Formula; Case; Theory; Remark; Result
Co(iPr-amd) adsorbed on Co/Si-terminated CoSi(100); iPr-amd: N,N'-diisopropylacetamidinate; rev-vdW-DF2; this method missed its lab check; formation energy (against Co(s), CH4(g), NH3(g) and H2(g)) 5.41 eV
Mo(CH3C(CH2)(CH3)N)((CH3)3CN) adsorbed on Mo(111); -; r2SCAN+rVV10//rev-vdW-DF2; the same calculation in rev-vdW-DF2 missed its lab check; formation energy (against Mo(s), CH4(g), NH3(g) and H2(g)) 2.95 eV
interstitial Cl in amorphous In-Ga-Zn oxide (In:Ga:Zn = 1:1:2); at a site where it rests at charge -1 as a chloride ion, with Cl bonded to Zn at 2.42 Å, Zn at 2.57 Å, Zn at 2.78 Å, In at 2.90 Å, Fermi level at the conduction band minimum, against ½Cl2; hybrid DFT (HSE06); "a learned potential made the glass; not checked against measurements; one site in one model"; formation energy (charge -1) -0.29 eV
O interstitial in amorphous In-Zn-O (In:Zn = 1:5); averaged across sites, EF at the CBM, relative to half the O2 energy; HSE06 (relaxed in HSE06); "a learned potential made the glass; not checked against measurements, and a related check on crystals missed"; "formation energy (charge 0) 0.80 eV; formation energy (charge -1) 0.49 eV; formation energy (charge -2) -0.62 eV"
V_O defect in amorphous In-Ga-Zn oxide, In/Ga/Zn = 2/1/2; averaged across sites, EF at the CBM, relative to half the O2 energy; DFT (r2SCAN); "a learned potential made the glass; not checked against measurements; some of its traps are shallow in r2SCAN, and may ionise in a larger cell"; formation energy (charge 0) 3.67 eV
chlorine substituting for oxygen in amorphous indium zinc oxide with In:Zn = 1:1; EF = EC, relative to ½Cl2 and ½O2, O site with In neighbors at 2.08, 2.09, 2.26 and 2.33 Å in the pristine host; DFT (r2SCAN); "a learned potential made the glass; not checked against measurements; one site in one model; includes a lasting rearrangement of the glass"; formation energy (charge +1) 1.37 eV
N occupying the oxygen site in underdense a-InGaZnO4 (ρ = 4.75 g cm⁻³); O site originally coordinated by Ga (1.84 Å) and two In (2.04, 2.11 Å), EF at the CBM, referenced to ½N2 and ½O2; DFT (r2SCAN); "a learned potential made the glass; not checked against measurements, and a related check on crystals missed; one site in one model; the holes would rather be in the valence band"; formation energy (charge +1) 6.27 eV
O interstitial in 4:1:1 (In:Ga:Zn) amorphous In-Ga-Zn oxide; Fermi level at the CBM, chemical potential set by ½O2, site forming a peroxide-type O–O dimer in the 0 charge state, one atom with bond lengths of 2.04 Å to Zn and 2.20 and 2.46 Å to In, the other 2.10 and 2.35 Å to In; DD-PBE0; "a learned potential made the glass; not checked against measurements, and a related check on crystals missed; one site in one model"; "formation energy (charge 0) 1.05 eV; formation energy (charge -2) -1.10 eV"
CH2CNCH2 on the (111) surface of copper; -; optB88-vdW//rev-vdW-DF2; the same calculation in rev-vdW-DF2 missed its lab check; formation energy (against CH4(g), NH3(g) and H2(g)) 4.73 eV
SiH2OC(CF3)(CHC(CF3)(O)) on Ir(111); -; r2SCAN+rVV10//rev-vdW-DF2; "the same calculation in rev-vdW-DF2 missed its lab check; a pose with a barely broken bond is lower; some starts fell apart, so it may be short-lived"; formation energy (against H2O(g), CH4(g), SiH4(g), HF(g) and H2(g)) 6.74 eV
one added water molecule (whole or as two hydroxyls) in amorphous In-Ga oxide (In:Ga = 1:2); at a site beside a void where it rests at charge 0 as two hydroxyls, with O bonded to In at 2.12 Å, In at 2.17 Å, and O bonded to Ga at 1.93 Å, In at 2.19 Å, Fermi level at the conduction band minimum, against water vapour; HSE06 (relaxed in HSE06); "a learned potential made the glass; not checked against measurements, and a related check on crystals missed; without dispersion; one site in one model"; formation energy (charge 0) -0.69 eV
nitrogen substituting for oxygen in amorphous indium gallium oxide with In:Ga = 2:1; EF = EC, relative to ½N2 and ½O2, O site with In neighbors at 2.14, 2.16, 2.20 and 2.38 Å in the pristine host; DFT (r2SCAN); "a learned potential made the glass; not checked against measurements, and a related check on crystals missed; a single hole may be bound too weakly; one site in one model"; formation energy (charge 0) 4.69 eV
CHC on the (111) surface of nickel; -; optB88-vdW//rev-vdW-DF2; the same calculation in rev-vdW-DF2 missed its lab check; formation energy (against CH4(g) and H2(g)) 2.61 eV
nitrogen substituting for oxygen in amorphous gallium zinc oxide with Ga:Zn = 1:5; EF = EC, relative to ½N2 and ½O2, O site with Zn neighbors at 1.93, 1.95, 1.95 and 2.02 Å in the pristine host; HISS; "a learned potential made the glass; not checked against measurements, and a related check on crystals missed; one site in one model"; "formation energy (charge +1) 6.90 eV; formation energy (charge -1) 3.41 eV"
platinum adatom on Si-terminated PtSi(011) (axes chosen so that b < a < c); -; rev-vdW-DF2; this method missed its lab check; formation energy (against Pt(s)) 0.51 eV
Rh(CH2CHCCH2) on the (111) surface of rhodium; -; RPBE//rev-vdW-DF2; the same calculation in rev-vdW-DF2 missed its lab check; formation energy (against Rh(s), CH4(g) and H2(g)) 5.77 eV
CHCCHCC adsorbate on the Al/Ni-terminated NiAl(110) facet; -; rev-vdW-DF2; this method missed its lab check; formation energy (against CH4(g) and H2(g)) 7.87 eV
surface-bound SiCl2N(CH3)2 on (10-11)-oriented hexagonal MoSi2 with silicon termination; -; rev-vdW-DF2; this method missed its lab check; formation energy (against CH4(g), NH3(g), SiH4(g), HCl(g) and H2(g)) -1.63 eV
CH3C(CH2)CH2 adsorbed on Al/Rh-terminated RhAl(110); -; RPBE//rev-vdW-DF2; the same calculation in rev-vdW-DF2 missed its lab check; formation energy (against CH4(g) and H2(g)) 4.19 eV
SiH3SiH adsorbed on Si-terminated CoSi2(111); -; optB88-vdW//rev-vdW-DF2; the same calculation in rev-vdW-DF2 missed its lab check; formation energy (against SiH4(g) and H2(g)) -0.81 eV
cyclo-[C(C(C)(CH))CHCHC(CH2)CHCH] on Ru(0001); -; RPBE//rev-vdW-DF2; the same calculation in rev-vdW-DF2 missed its lab check; formation energy (against CH4(g) and H2(g)) 12.48 eV
F on O's site in amorphous In-Ga-Zn oxide (In:Ga:Zn = 1:1:4); at an O site originally bonded to Zn at 1.99 Å, Zn at 2.03 Å, Zn at 2.04 Å, Zn at 2.09 Å, Fermi level at the conduction band minimum, against ½F2 and ½O2; DFT (r2SCAN); "a learned potential made the glass; not checked against measurements; one site in one model"; formation energy (charge +1) -1.06 eV
a-InGaZnO (In:Ga:Zn = 3:2:1) with one O atom replaced by F; at an O site with original bond lengths of 1.86 and 1.95 Å (Ga–O) and 2.15 Å (In–O), EF at the CBM, relative to ½F2 and ½O2; HSE06 (relaxed in HSE06); "a learned potential made the glass; not checked against measurements; one site in one model"; formation energy (charge -1) 0.81 eV
O interstitial in 5:1:6 (In:Ga:Zn) amorphous In-Ga-Zn oxide; Fermi level at the CBM, chemical potential set by ½O2, site forming a peroxide-type O–O dimer in the 0 charge state, one atom with bond lengths of 2.04 Å to Zn and 2.22 Å to In, the other 2.36, 2.44 and 2.47 Å to In; DFT (r2SCAN); "a learned potential made the glass; not checked against measurements, and a related check on crystals missed; one site in one model; includes a lasting rearrangement of the glass"; formation energy (charge -2) -0.62 eV